DFT results

[DFT-PBEsol] Sc6SnSe5 [C2/m], substitutional Al impurity at the Sc site (Al_{Sc}) (site 1 of 2), 1 in 24: density of electronic states g(E) within roughly 0.4 eV on either side of the Fermi level = 0.493 states/eV per atom
[DFT-r2SCAN] V8Ga4BC3 [R3m]: density of electronic states g(E) within roughly 0.4 eV on either side of the Fermi level = 0.510 states/eV per atom, energy of mixing ΔE_mix (reference states: V2GaC and V2GaB, both in space group R3m) = -6.119 meV/atom
[r2SCAN+SOC] TaMoN [P4/nmm], substitutional Mg impurity at the Mo site (Mg_{Mo}), 1 in 8: density of electronic states g(E) within roughly 0.4 eV on either side of the Fermi level = 0.317 states/eV per atom
[DFT-r2SCAN] Hf3ZrSb2As2 [P3m1], neutral As vacancy (next to 3 Hf and 3 Zr), 32-atom cell: density of electronic states g(E) within roughly 0.4 eV on either side of the Fermi level = 0.462 states/eV per atom
[DFT (LDA)] MgPt2Al [I4/mmm]: density of electronic states g(E) within roughly 0.4 eV on either side of the Fermi level = 0.299 states/eV per atom
[DFT-r2SCAN] GeSiC [P1], neutral Si-on-Ge antisite defect (Si_{Ge}) (site 4 of 4), 48-atom cell: density of electronic states g(E) within roughly 0.4 eV on either side of the Fermi level = 0.138 states/eV per atom
[BEEF-vdW] YZnGa2 [P4/mmm]: density of electronic states g(E) within roughly 0.4 eV on either side of the Fermi level = 0.357 states/eV per atom
[DFT-HSE06] SrGaSi [I41md], Ba substituting for Sr, 1 in 10: density of electronic states g(E) within roughly 0.4 eV on either side of the Fermi level = 0.329 states/eV per atom
[r2SCAN+D3(BJ)-ATM] Y2TiPt3Al4 [P-4m2], neutral Y-on-Pt antisite defect (Y_{Pt}) (5-fold site), 30-atom cell: density of electronic states g(E) within roughly 0.4 eV on either side of the Fermi level = 0.561 states/eV per atom
[r2SCAN+D3(BJ)+SOC] YAu2Ga2 [I4/mmm], substitutional Li impurity at the Ga site (Li_{Ga}), 1 in 10: density of electronic states g(E) within roughly 0.4 eV on either side of the Fermi level = 0.427 states/eV per atom
[AM05] La3ScSn12 [P4/mmm], neutral N interstitial, 32-atom cell (remark: doubtful): density of electronic states g(E) within roughly 0.4 eV on either side of the Fermi level = 0.523 states/eV per atom
[HSE06+D3(BJ)] Zr2TaSe6 [P-1], substitutional Sb impurity at the Se site (Sb_{Se}) (next to 2 Ta and 1 Zr), 1 in 24: density of electronic states g(E) within roughly 0.4 eV on either side of the Fermi level = 0.240 states/eV per atom
[r2SCAN+SOC] In5N2As3 [Cm]: density of electronic states g(E) within roughly 0.4 eV on either side of the Fermi level = 0.039 states/eV per atom
[DFT-PBEsol] Ca2Pd6As3 [P31m], neutral Ca-on-Pd antisite (10-fold site), 33-atom cell: density of electronic states g(E) within roughly 0.4 eV on either side of the Fermi level = 0.367 states/eV per atom
[DFT-r2SCAN] Y5Si3 [P6_3/mcm], substitutional W impurity at the Si site (W_{Si}), 1 in 12: density of electronic states g(E) within roughly 0.4 eV on either side of the Fermi level = 0.605 states/eV per atom
[r2SCAN-L] AuCu5Sn5Bi [P1], neutral interstitial Au (Au_{i}), 24-atom cell: density of electronic states g(E) within roughly 0.4 eV on either side of the Fermi level = 0.350 states/eV per atom